Simulation summary

gaseous APTES (name: (3-aminopropyl)triethoxysilane) was studied in r²SCAN-D4//ωB97X-D3(BJ), where its ionization energy (adiabatic) equals 7.51 eV.
gaseous RuH2(PF3)4 (name: dihydridotetrakis(trifluorophosphine)ruthenium) was studied in B2GP-PLYP-D3(BJ)//ωB97X-D3(BJ) (remark: not checked against measurements), where its ionization energy (adiabatic) equals 9.21 eV, its EA_ad equals 0.72 eV and its vertical detachment energy (VDE) of the anion equals 3.64 eV.
gaseous CrCl2 (name: chromium dichloride) was studied in B2GP-PLYP-D3(BJ)//ωB97X-D3(BJ) (remark: not checked against measurements), where its ionization energy (adiabatic) equals 9.65 eV, its electron affinity (vertical) equals 2.18 eV, its EA_ad equals 2.60 eV and its vertical detachment energy (VDE) of the anion equals 2.73 eV.
gaseous PtMe (name: methylplatinum) was studied in r²SCAN-D4//ωB97X-D3(BJ) (remark: not checked against measurements; lacks the spin-orbit correction), where its ionization energy (adiabatic) equals 8.80 eV.
gaseous CF3Br (name: bromotrifluoromethane) was studied in r²SCAN-D4//ωB97X-D3(BJ) (remark: a structure keeps a stray imaginary mode), where its ionization energy (adiabatic) equals 11.14 eV.
gaseous TiFCl2 (name: dichlorofluorotitanium) was studied in CCSD(T)//ωB97X-D3(BJ) (remark: not checked against measurements; a large triples correction), where its ionization energy (adiabatic) equals 9.06 eV.
gaseous CrO2I (name: iododioxochromium) was studied in ωB97M-V//ωB97X-D3(BJ) (remark: not checked against measurements; a ground state's spin is unsure; spin-contaminated), where its ionization energy (adiabatic) equals 9.87 eV.
Within ωB97M-V//ωB97X-D3(BJ), gaseous GaMe2Cl (name: chlorodimethylgallium) (remark: not checked against measurements) is found to have an ionization energy (adiabatic) of 9.41 eV, an EA_ad of 0.40 eV and a vertical detachment energy (VDE) of the anion of 1.44 eV.
Within ωB97M-V//ωB97X-D3(BJ), gaseous SbClI (name: chloroiodoantimony) (remark: not checked against measurements) is found to have an ionization energy (adiabatic) of 8.10 eV.
Within r²SCAN-D4//ωB97X-D3(BJ), gaseous Co(tmeda) (name: (tetramethylethylenediamine)cobalt) (remark: not checked against measurements; a ground state's spin is unsure) is found to have an ionization energy (adiabatic) of 4.59 eV and an adiabatic electron affinity for forming the anion as weakly bound fragments of 0.03 eV.
gaseous Ga(NH2) (name: amidogallium) was studied in PBE0-D3(BJ)//ωB97X-D3(BJ) (remark: not checked against measurements), where its ionization energy (adiabatic) equals 8.45 eV.
gaseous Ni(MeCp)(allyl) (name: (allyl)(methylcyclopentadienyl)nickel) was studied in ωB97M-V//ωB97X-D3(BJ) (remark: not checked against measurements), where its IE_ad (rearranged cation structure) equals 6.60 eV and its EA_ad equals 0.44 eV.
gaseous GeH3(SiMe3) (name: (trimethylsilyl)germane) was studied in ωB97M-V//ωB97X-D3(BJ) (remark: not checked against measurements), where its ionization energy (adiabatic) equals 8.46 eV.
gaseous NbO (name: niobium monoxide) was studied in B2GP-PLYP-D3(BJ)//ωB97X-D3(BJ) (remark: this method's mean absolute error is over its lab check's limit), where its ionization energy (adiabatic) equals 7.11 eV.
gaseous RhCl(CO) (name: carbonylchlororhodium) was studied in r²SCAN-D4//ωB97X-D3(BJ) (remark: not checked against measurements; a ground state's spin is unsure; an electronic state is unsure), where its ionization energy (adiabatic) equals 9.09 eV.
Within ωB97M-V//ωB97X-D3(BJ), gaseous BHBr (name: bromohydridoboron) is found to have an ionization energy (adiabatic) of 7.35 eV.